Computed values

When CO2 (Pbcn) (at 6 GPa) is calculated with r²SCAN+D3(BJ), the CBM effective mass is 0.93 mₑ.

We ran r2SCAN on Al6As3GaP4 (R3m) and found that its CBM effective mass is 0.33 mₑ.

We ran r²SCAN+D3(BJ) on ZnGeO3 (P21/m) and found that its CBM effective mass is 0.31 mₑ.

When AlGa3SeTe3 (Cm) is calculated with r²SCAN+D3(BJ) (remark: doubtful), the CBM effective mass is 0.33 mₑ.